Simulation summary

| Compound | Case | Method | Remark | Result |
|---|---|---|---|---|
| amorphous ternary oxide containing indium and gallium in a mole ratio of 3 to 1 | O atom (bonded to 3 In at 2.06 to 2.13 Å), defect-free, quenched sample 2 | r²SCAN | such values missed their lab check; a learned potential made the glass | ¹⁷O quadrupolar coupling constant C_Q 3.22 MHz; quadrupolar asymmetry 0.37 |
| the gas-phase dissociative ionization e⁻ + BMe3(NH3) → BMe3⁺ + NH3 + 2 e⁻ | - | PBE0-D3(BJ)//ωB97X-D3(BJ) | not checked against measurements | thermodynamic threshold (T = 0 K) 10.18 eV |
| gaseous Hf(NH2)(NMe2)3 | name: amidotris(dimethylamido)hafnium | binary-encounter-Bethe (BEB) theory on Hartree-Fock orbitals with an ωB97M-V threshold | not checked against measurements; Hartree-Fock's electronic state may differ from DFT's | maximum total EI cross section 30.2 Å²; position of the maximum in the electron ionisation cross-section 76 eV |
| gaseous CH3NCNCH3 | - | ωB97M-V//ωB97X-D3(BJ) | not checked against measurements; the ion is at best metastable | adiabatic electron affinity Eea -0.59 eV |
| [1-10] symmetric tilt Σ33(118) GB in body-centred cubic Mo | - | PBEsol | the same calculation in r2SCAN missed its lab check | GBE (grain boundary energy) 1.928 J/m² |
| gaseous TeCl4 | name: tellurium tetrachloride | CCSD(T)//ωB97X-D3(BJ) | - | adiabatic electron affinity Eea 3.21 eV |
| gaseous NsBu2 | name: di-sec-butylaminyl radical | r2SCAN-D4//ωB97X-D3(BJ) | not checked against measurements | vertical IP 8.44 eV; ionization energy (adiabatic, cation rearranged) 4.64 eV; electron affinity at the fixed neutral geometry 0.45 eV; vertical detachment energy of the anion 0.85 eV |
| Si(110) slab with H atoms on the remaining surface sites | band of the Si-H stretch of SiH bonded to Ge and two Si (one mode per cell) at the reacting site before the step Si2H6(g) → Si2H5* + H* (at two bonded surface atoms (bare Ge and bare Ge)), 1.3 nm² cell | PBEsol | - | harmonic normal-mode frequency 2061 1/cm |
| wurtzite-structure ZnO with 2.08% cation-site occupancy by silicon and 2.08% charge-compensating metal-site vacancies | stress-free, one quasi-random Zn46SiO48 cell, single domain | LDA | not checked against measurements | stiffness coefficient C11 205 GPa; stiffness coefficient C12 126 GPa; stiffness coefficient C13 113 GPa; stiffness coefficient C33 223 GPa; stiffness coefficient C44 37 GPa |
| perovskite phase of SrTiO3 | (001) film clamped to the lattice of SrIrO3, space group Ima2 | PBEsol | not checked against measurements | lowest Γ-point optical phonon frequency (20-atom cell, no LO-TO splitting) 31 1/cm; Gamma-point frequency of the top optical branch (20-atom cell, nonanalytic term omitted) 815 1/cm |
| rutile TiO2 with 2 Sc for Ti and 1 O vacancy in 8 formula units | lowest arrangement found, (110) film at 0% biaxial strain, space group Imm2, the ideal rutile cell's axes a ≤ b | PBEsol | the same calculation in r2SCAN+rVV10 missed its lab check; for one orientation of the dopants; r2SCAN+rVV10 missed a lab check of how strain shifts anatase's soft mode; undoped rutile TiO2 comes out much too soft | soft-mode frequency (E ∥ a) 216 1/cm; frequency of the soft mode polarized along b 216 1/cm; soft-mode wavenumber along c 259 1/cm; relative contribution of the soft mode to the lattice dielectric constant along a 0.49; b-axis soft-mode contribution normalized to the b-axis ionic dielectric constant 0.49; relative contribution of the soft mode to the lattice dielectric constant along c 0.31 |
| amorphous InGaZnO4 of low density (4.75 g/cm³) | 24 In atoms, defect-free, quenched sample 1 | LAK on r2SCAN geometries | such values missed their lab check, which had only other elements; a learned potential made the glass | overall mean magnitude of the ¹¹⁵In NMR quadrupolar coupling C_Q 262 MHz; magnitude of the ¹¹⁵In quadrupole coupling constant C_Q averaged over the 18 atoms with 5 O nearest neighbors 263 MHz; magnitude of the ¹¹⁵In quadrupole coupling constant C_Q averaged over the 4 atoms with 6 O nearest neighbors 235 MHz |
| surface reaction CH3NH_ads → CH3_ads + NH_ads over Ni(111) | - | harmonic transition-state theory on rev-vdW-DF2 | this method missed its lab check on barriers | base-10 logarithm of the forward reaction rate constant in s⁻¹ at 200 °C 1.5; base-10 logarithm of the forward reaction rate constant in s⁻¹ at 300 °C 3.6; base-10 logarithm of the forward reaction rate constant in s⁻¹ at 400 °C 5.0; log10 of the site-normalized backward rate constant in s⁻¹ at unit coverages, 300 °C -1.3 |
| Pt(MeCp)Me3 adsorbed on bare θ-TaN(0001), ending in Ta | coverage 1.12 per nm², reacted: split into PtC6H7 (on Ta) and 3 × CH3 (on Ta), 3 Pt-C bonds opened | vdW-DF2 | the same calculation in r2SCAN+rVV10 missed its lab check; the surface is metastable, as it has a lower form; other products may be lower | ΔE_ads, reactive, from the gas phase (exothermic < 0) -6.12 eV |
| HF(ads) on diamond(111) with one C–H bond per topmost C atom | coverage 1.14 per nm², intact | rev-vdW-DF2//r2SCAN+rVV10 | not checked against measurements | ΔE_ads (negative means binding) -0.10 eV |
| C11b MoSi2(110)/H/C11b MoSi2(110) junction with 7.1 H atoms/nm² | listed from the bottom up, close-packed rows parallel | r²SCAN | this method missed its lab check; an idealized interface; a lower structure may exist | W_sep (weakest cleavage plane) 3.32 J/m² |